DFT results

crystal	case	theory	remark	result
SiO2 on Si0.5Ge0.5(001) with the in-plane lattice parameter of the Si0.5Ge0.5 fixed to that of Si	Si dangling bond (backed by two Si and one Ge, a centre of the Pb family) with B in place of the Si near the interface, 0.9 Å into the Si0.5Ge0.5 from interface 1	HSE	one site in one model; not checked against measurements	passivation reaction energy (negative if exothermic) exchanging atoms with α-rhombohedral B and Si (Fermi level at mid-gap of Si0.5Ge0.5) 0.06 eV
Si dangling bond (backed by three O) with B in place of the Si near the interface of SiO2 on Si(001)	3.1 Å into the amorphous SiO2 from interface 1	r²SCAN	one site in one model; not checked against measurements	passivation reaction energy (negative if exothermic) exchanging atoms with α-rhombohedral B and Si (Fermi level at mid-gap of Si) -1.13 eV
Si dangling-bond center (•Si≡N3) with its Si replaced by B near the interface between SiO2 and the underlying Si3N4	2.0 Å into the amorphous Si3N4 from interface 1	r²SCAN	one site in one model; not checked against measurements	passivation reaction energy (negative if exothermic) exchanging atoms with α-rhombohedral B and Si (Fermi level at mid-gap of amorphous Si3N4) -1.08 eV
Si dangling bond (backed by two Ge and one O) with B in place of the Si near the interface of HfO2/SiO2 on Si0.75Ge0.25(001) strained to Si	0.4 Å into the Si0.75Ge0.25 from interface 4, the lower (001) face of Si0.75Ge0.25 against SiO2	HSE	one site in one model; not checked against measurements	passivation reaction energy (negative if exothermic) exchanging atoms with α-rhombohedral B and Si (Fermi level at mid-gap of Si0.75Ge0.25) -0.40 eV
undercoordinated Si site (one dangling bond, three bonds to Si) occupied by B instead of Si near the interface between a film of HfO2 and its Si(001) substrate	0.6 Å into the Si from interface 1, the upper (001) face of Si against HfO2	HISS	one site in one model; not checked against measurements	passivation reaction energy (negative if exothermic) exchanging atoms with α-rhombohedral B and Si (Fermi level at mid-gap of Si) 0.73 eV